Simulation summary

At the PBE level, trigonal Mo2Nb (P-3m1, trigonal) shows an electronic DOS in a window of about ±0.2 eV centered on the Fermi energy of 0.559 states/eV per atom.
According to r2SCAN, tetragonal ZrCe3O8 (P4/mmm, tetragonal) (P4/mmm symmetry prior to optimization) has a calculated smallest direct gap of 2.329 eV.